Computed values

Compound & System & Functional & Shortest bond length between an Cl atom of the adsorbate and an Pd atom of the surface [Å] \\
\hline
Cl$_{2}$ adsorption complex on clean Pd(111) & coverage 0.95 per nm², reacted: split into 2 × Cl (on Pd), 1 Cl-Cl bond opened & r2SCAN+rVV10 & 2.42 \\